First-principles data

1. the reaction RuO(PhEt)* → Ru(PhEt)* + O* on Ru(10-15), PhEt: ethylbenzene: RPBE//rev-vdW-DF2 (remark: this method puts whole depositions too far uphill) surface reaction energy ΔE, each adsorbate in its own cell -0.63 eV
2. elementary step CH₃C(CH)(CH₃)NH₂* + O* → CH₃C(C)(CH₃)NH₂* + OH* on Mo(110): optB88-vdW//rev-vdW-DF2 (remark: not checked against measurements) surface reaction energy ΔE, each adsorbate in its own cell 0.61 eV